With detailed balance with unit sticking on rev-vdW-DF2, we obtain for MoOBr3 adsorbed on Si-terminated hexagonal MoSi2(10-11) (remark: this method missed its lab check on binding energies; the surface itself rearranges; some starts fell apart, so it may be short-lived) a common logarithm of the desorption rate coefficient k_des in s⁻¹ at 200 °C of -16.4, a common logarithm of the desorption rate coefficient k_des in s⁻¹ at 300 °C of -10.2 and a common logarithm of the desorption rate coefficient k_des in s⁻¹ at 400 °C of -5.8.
With hybrid DFT (HSE06), we obtain for a Si dangling bond (backed by two O and one Si) near the interface of SiO2 on Si(110) (1.4 Å into the amorphous SiO2 from interface 1, total charge 0, reaction: Si• + H2O → Si-OH + H) (remark: one path at one site in one model; the released atom ends up bonded, not free; an end point may not be fully relaxed; more than one step, with one saddle converged; not checked against measurements) a backward barrier of 1.06 eV.
Calculations on gaseous CuO⁻ (singlet, anion of: copper monoxide) with ωB97X-D3(BJ) yield a Hirshfeld atomic charge of Cu of -0.22 e and a Hirshfeld atomic charge of O of -0.78 e.
With HSE06-D3(BJ)//r2SCAN+rVV10, we obtain for the reaction Si(OH)(OtBu)3 → C12H27O4Si* + H* (by O-H scission, opening one of the surface's Si-O bonds; Si(OH)(OtBu)3 = tris(tert-butoxy)(hydroxy)silane) on methylated amorphous SiO2 as a model for SiOCH, with 2.8 Si–CH3 nm⁻² and 1.4 OH nm⁻² (1.45 nm² supercell) (remark: r2SCAN+rVV10 missed its lab check on barriers; a lower path may exist; one patch of a glass that a learned potential made; the slab may have a lower form) an energy barrier with respect to the adsorbed state of 1.56 eV and a transition-state energy relative to the separated reactants of 0.37 eV.
Calculations on a magnesium substitutional on silicon in Si2CN4 (silicon carbodiimide nitride) in Aea2, No. 41 with DFT (r2SCAN) (remark: this charge state isn't settled) yield a Bader charge of the Mg atom in charge state +4 of 1.74 e and a Bader charge of the Mg atom in charge state -2 of 1.72 e.
With HSE06 on r2SCAN geometries, we obtain for a Ga atom (bonded to 4 O; 2.70 Å from the defect) at an O vacancy holding two H (charge 0; as two H on metals; the missing O was bonded to 1 In, 1 Ga and 2 Zn; nearest metals In at 1.9 Å, Zn at 2.4 Å, Zn at 2.4 Å, Ga at 2.7 Å and Zn at 3.4 Å) in amorphous indium gallium zinc oxide with an atomic ratio of In:Ga:Zn = 1:1:2 (remark: such values missed their lab check; a learned potential made the glass; includes a lasting rearrangement of the glass) a ⁷¹Ga quadrupole coupling C_Q (eQV_zz/h) of 23.2 MHz.
Calculations on an unsupported (0001) film with a thickness of 1.11 nm, made of MoP (molybdenum phosphide) in P-6m2, No. 187 (7 atomic layers, Mo-terminated on both sides, ordered H adlayer of 5.5 atoms/nm² on the top surface, T = 300 K, transport along [11-20], projected onto atomic spheres) with DFT (r2SCAN) yield a proportion of the total ballistic conductance G_bal in atomic plane 6 from the top (a plane of phosphorus) of 0.8 % and a proportion of the total ballistic conductance G_bal in atomic plane 7 from the top (a plane of molybdenum) of 23.8 %.
With hybrid DFT (HSE06), we obtain for the vacancy–hydrogen complex (V_Si–H_i) in zincblende Si0.5Ge0.5 (an ordered alloy, charge -2, spin 1/2, about Cs symmetry, nucleus: Si with 4 Ge at 2.40 Å, 6.19 Å from the atom with the most spin, mean of 2 alike) a ∫(ρ↑ − ρ↓) dV over the atom's Voronoi cell of 0.008 electrons, a s contribution to the site's PAW-sphere spin magnetisation of 0.001 electrons and a PAW-sphere p spin population of the atom of 0.003 electrons.
With DFT (r2SCAN), we obtain for a Zn atom (bonded to 4 O; 3.88 Å from the defect) at interstitial H (charge +1; as a hydroxyl; nearest metals Zn at 2.5 Å, Zn at 2.5 Å, Zn at 2.5 Å, Zn at 2.9 Å and Ga at 2.9 Å) in amorphous gallium zinc oxide with an atomic Ga:Zn ratio of 1:2 (remark: such values missed their lab check; a learned potential made the glass) a ⁶⁷Zn NQCC (C_Q) of 36.9 MHz and an electric field gradient asymmetry parameter of 0.43.
Calculations on one Ne atom in amorphous TiO2 network (passing through a ring of 5 Ti and 5 O at one periodic cell's bottleneck, centred 1.79 Å from the nearest atom of the undisturbed structure, closest contact 2.18 Å between Ne of the gas and O of the glass) with PBE0-D3(BJ) on r2SCAN+rVV10 geometries (remark: not checked against measurements; a learned potential made the glass) yield an overall permeation barrier along the optimal minimum-energy path (MEP) through the glass, referenced to the isolated gas species of 2.09 eV and a diffusion activation energy ED (maximum along the most favourable pathway through the glass, measured from the most stable site) of 1.73 eV.
Calculations on (Mg, Si)-codoped w-GaN with Mg on 16.7% and Si on 16.7% of cation sites (stress-free, single Ga32Mg8Si8N48 special quasirandom structure, collective polarization reversal through the hexagonal-BN-like intermediate) with HSE06 on r2SCAN+rVV10 geometries yield a theoretical electronic band gap (at the transition state) of 2.80 eV.
With DFT (r2SCAN), we obtain for a C dangling bond (backed by three Si) near the interface of SiO2 on the polar faces of 4H-SiC (0.8 Å into the 4H-SiC from interface 2, the C face, (000-1), of 4H-SiC against SiO2, total charge 0, reaction: C-F + H2O → C-OH + HF) (remark: one path at one site in one model; an end point may not be fully relaxed; the reactants have a lower arrangement; only H's modes are counted, with one too many at the saddle; not checked against measurements) a forward-barrier shift from zero-point motion with hydrogen of -0.001 eV, a ΔZPE of the forward barrier for D of -0.001 eV, a ZPE correction to the reverse activation energy (H) of 0.022 eV, a ZPE(transition state) − ZPE(final state) for deuterium of 0.016 eV, a change in reaction energy due to zero-point energy, for hydrogen of -0.023 eV and a ΔZPE of reaction for D of -0.016 eV.
Calculations on SiFI* → SiI* + F* on C49 TiSi2(021) (Si-terminated, a < c < b setting) with harmonic transition-state theory on optB88-vdW//rev-vdW-DF2 (remark: the same calculation in rev-vdW-DF2 missed its lab check on barriers) yield a decadic logarithm of the forward rate coefficient in s⁻¹ at 200 °C of 4.3, a decadic logarithm of the forward rate coefficient in s⁻¹ at 300 °C of 5.8, a decadic logarithm of the forward rate coefficient in s⁻¹ at 400 °C of 6.9 and a common logarithm of the rate constant of the back reaction in s⁻¹ per site, at 300 °C and unit coverages of 4.3.
With HSE06 on r2SCAN+rVV10 geometries, we obtain for a free-standing (0001) film of 9 cation layers cut from layered hexagonal (P63/mmc) AlN (indexed on a 3.3 × 3.3 × 4.1 Å cell, bare) (remark: this method missed its lab check; the k-mesh can miss a band edge) a bulk-referenced ionization potential (average of the two surfaces) of 5.48 eV.
With rev-vdW-DF2, we obtain for B adatom on Ru(10-11) (remark: this method missed its lab check) a formation energy with BH3(g) and H2(g) as reference states of -2.23 eV.
With r2SCAN+rVV10, we obtain for Si-substituted wurtzite GaN (cation-site fraction 6.25%) with compensating cation vacancies (cation-site fraction 2.08%) (cell and ions relaxed to zero stress, single Ga44Si3N48 SQS cell) an ECN(Ga) of 4.0, a mean bond distance of Ga to its bonded neighbours of 1.940 Å, an ECN(Si) of 3.9, a mean bond distance of Si to its bonded neighbours of 1.766 Å, an ECN(N) of 3.8 and a mean bond distance of N to its bonded neighbours of 1.923 Å.